First-principles data

Formula  Space group  Theory  net magnetic moment μ [Bohr magnetons per atom]
Ba2Sr2BiSbTe  P212121  optB86b-vdW  0.0